We ran r2SCAN meta-GGA on CuYbSi in P63/mmc and found that its visible transmittance T_vis at a film thickness of 10 nm is 39 %, its energy width ΔE of the hyperbolic window is 0.00 eV and its interband ε2 averaged over 800–2500 nm is 40.